Computed values

With hybrid DFT (HSE06), we obtain for Be2Ge2Sb3P [C2] (carriers: both) a minimum vertical separation between the two highest valence bands near the VBM (HSE06) of 0.12 eV.
With hybrid DFT (HSE06), we obtain for trigonal CaGe4O9 [#150] an atomic volume of 12.3 Å³ per atom.
Calculations on triclinic Cu3O14P4Zn [#1] with r2SCAN+U (remark: the magnetic order is undecided) yield a total magnetic moment per atom of 0.05 μB/atom.
With DFT (r2SCAN), we obtain for the (10-14) surface of Sc2SbTe [R-3m] a work function Φ of 3.51 eV.
Calculations on HgGeTeO6 [P312] with DFT (r2SCAN) yield a compression modulus of 132 GPa.
Calculations on cubic BiRhS [#198] with BSE on r2SCAN yield a X-ray linear dichroism (XLD) at the sulfur K edge of 0.00 Mb and a Bethe-Salpeter exciton binding energy Eb of the first S 1s absorption peak of -0.4 eV.
With DFT (r2SCAN), we obtain for rhombohedral AlCr3Mn2S8 [#166] (remark: without scattering by spins) a r2SCAN phonon thermal conductivity in the a direction at 300 K from Boltzmann transport theory of 16.96 W m⁻¹ K⁻¹, a lattice thermal cond. κ_latt ∥ b (T = 300 K, r2SCAN, Boltzmann eq.) of 16.96 W m⁻¹ K⁻¹, a lattice contribution to the c-axis thermal conductivity at 300 K from Boltzmann transport theory at the r2SCAN level of 15.43 W m⁻¹ K⁻¹, an isotopically pure average lattice thermal conductivity at 300 K (r2SCAN, BTE) of 16.56 W m⁻¹ K⁻¹ and a LTC in the direction of easiest heat flow at 300 K from the phonon Boltzmann equation at the r2SCAN level of 16.96 W m⁻¹ K⁻¹.
With DFT (r2SCAN), we obtain for orthorhombic CaN6 [#70] a r2SCAN phonon thermal conductivity in the a direction at 300 K from Boltzmann transport theory of 2.75 W m⁻¹ K⁻¹, a lattice thermal cond. κ_latt ∥ b (T = 300 K, r2SCAN, Boltzmann eq.) of 2.87 W m⁻¹ K⁻¹, a lattice contribution to the c-axis thermal conductivity at 300 K from Boltzmann transport theory at the r2SCAN level of 1.77 W m⁻¹ K⁻¹, a phonon MFP at 50% of cumulative κL at 300 K from the Boltzmann transport equation with r2SCAN of 5.9 nm, an isotopically pure average lattice thermal conductivity at 300 K (r2SCAN, BTE) of 2.46 W m⁻¹ K⁻¹ and a four-phonon (4ph) share of scattering among the phonons responsible for heat transport at 300 K from the Peierls–Boltzmann equation in r2SCAN of 31.8 %.
With DFT (r2SCAN), we obtain for the (100) surface of Nb4NiSi [P4/mcc] (no spin) a work function Φ of 4.09 eV.
With r2SCAN+DMFT at 600 K with no U on the anions, we obtain for triclinic NiO10S2V2 [#2] a photon energy at α = 5 × 10⁴ cm⁻¹ for an insulator in DMFT of 2.0 eV, an absorption coefficient at a wavelength of 633 nm from dynamical mean-field theory of 0.0 per μm, a DMFT reflectance at 633 nm of 21 % and an Eg (paramagnetic, DMFT optics) of 2.0 eV.
With Ziman's formula (on r2SCAN's electron-phonon coupling, with PBEsol's spin-orbit correction), we obtain for orthorhombic SiTa2 [#62] (spin-orbit: if heavy) a temperature coefficient of resistivity (TCR) due to electron-phonon scattering at 300 K of 0.369 % per K.
Calculations on the (0001) surface of LiLaTe2 [R-3m] with DFT (r2SCAN) (remark: may be polar) yield a specific surface energy of 0.62 J/m2.